First-principles data

When Cs₂HgFBr₃ (space group Immm) is calculated with LDA, the hole mass (harmonic mean over directions) is 0.640 m_e.
We ran r2SCAN on La5YSc2O12 (space group P1) (remark: doubtful) and found that its hole mass (harmonic mean over directions) is 3.612 m_e.
When Au2MnGeS4 (space group I-4) is calculated with HLE17, the hole mass (harmonic mean over directions) is 1.057 m_e and the largest spin moment on one atom is 4.448 μB.
We ran r2SCAN+D3(BJ) on CdAgPO₄ (space group I4̄) and found that its hole mass (harmonic mean over directions) is 2.690 m_e.
When Cs2Ge2BrCl5 (space group Cm) is calculated with LDA, the hole mass (harmonic mean over directions) is 0.905 m_e.
When KRbCdZn₂Se₄ (space group Cm) is calculated with AM05 (remark: doubtful), the hole mass (harmonic mean over directions) is 0.739 m_e.
When YGaCO (space group R3̄m) is calculated with r2SCAN, the hole mass (harmonic mean over directions) is 0.292 m_e.
We ran r2SCAN on Ca₂Ga₂O₅ (space group Fmmm) (remark: doubtful) and found that its hole mass (harmonic mean over directions) is 1.449 m_e.
We ran r2SCAN+D3(BJ) on Mg₂Cd₃SSe₄ (space group R3m) and found that its hole mass (harmonic mean over directions) is 0.423 m_e.
When Zn6S3SeTe2 (space group P3m1) is calculated with r2SCAN, the hole mass (harmonic mean over directions) is 0.319 m_e.
When CaMg₅P₄ (space group P3̄m1) is calculated with vdW-DF3-opt2, the hole mass (harmonic mean over directions) is 0.318 m_e, the shear modulus (Hill average) is 34.96 GPa, the Young's modulus (Hill average) is 88.04 GPa, the elastic constant C11 is 116.2 GPa and the elastic constant C12 is 48.96 GPa.
When CsBaCO₃F (space group P6̄m2) is calculated with EV93 (remark: doubtful), the hole mass (harmonic mean over directions) is 4.938 m_e.
When Ba₂AuAlO₄ (space group P4/mmm) is calculated with rMGGAC (remark: doubtful), the hole mass (harmonic mean over directions) is 1.402 m_e.
We ran rVV10 on Ca3Bi2Se6 (space group R-3m) and found that its hole mass (harmonic mean over directions) is 0.392 m_e, its shear modulus (Hill average) is 25.72 GPa, its Young's modulus (Hill average) is 64.10 GPa, its elastic constant C11 is 84.96 GPa and its elastic constant C12 is 24.54 GPa.
When TiIrZnAl (space group F-43m) is calculated with PBEsol, the hole mass (harmonic mean over directions) is 0.655 m_e, the shear modulus (Hill average) is 49.47 GPa, the Young's modulus (Hill average) is 136.2 GPa, the elastic constant C11 is 198.4 GPa and the elastic constant C12 is 177.2 GPa.
When Cu₂InAlSeS₃ (space group P1) is calculated with LDA, the hole mass (harmonic mean over directions) is 0.379 m_e.
When ScGaAl2N4 (space group Cm) is calculated with r2SCAN, the hole mass (harmonic mean over directions) is 2.186 m_e, the shear modulus (Hill average) is 86.08 GPa, the Young's modulus (Hill average) is 223.6 GPa, the Poisson's ratio (Hill average) is 0.299 and the longitudinal speed of sound in a polycrystal is 8.655 km/s.
When SnPbSi₂O₈ (space group Cmm2) is calculated with mTASK, the hole mass (harmonic mean over directions) is 1.715 m_e.
When BaSrCa2P2O (space group I4mm) is calculated with PBEsol, the hole mass (harmonic mean over directions) is 0.280 m_e, the shear modulus (Hill average) is 38.13 GPa, the Young's modulus (Hill average) is 93.44 GPa, the elastic constant C11 is 123.0 GPa and the elastic constant C12 is 31.33 GPa.
We ran r2SCAN+D3(BJ) on BaAlGaB₂O₇ (space group R3) (remark: doubtful) and found that its hole mass (harmonic mean over directions) is 5.682 m_e.
We ran r2SCAN on HgBe₃S₂Se₂ (space group Pmm2) (remark: doubtful) and found that its hole mass (harmonic mean over directions) is 0.681 m_e.
We ran PBEsol on SrRuHgH₆ (space group R3m) and found that its hole mass (harmonic mean over directions) is 3.395 m_e, its shear modulus (Hill average) is 20.26 GPa, its Young's modulus (Hill average) is 52.37 GPa, its elastic constant C11 is 108.0 GPa and its elastic constant C12 is 34.10 GPa.
When Ir₄Sb₃AsSe₄ (space group R3) is calculated with PBEsol, the hole mass (harmonic mean over directions) is 0.388 m_e, the shear modulus (Hill average) is 89.93 GPa, the Young's modulus (Hill average) is 225.9 GPa, the highest zone-centre vibration of the computed cell is 247.9 cm⁻¹, the energy of mixing from IrSbSe and IrAsSe in the P213 structure is 20.55 meV/atom and the Poisson's ratio (Hill average) is 0.256.
When NaAgAl2S4 (space group I-4) is calculated with vdW-DF3-opt2, the hole mass (harmonic mean over directions) is 1.767 m_e.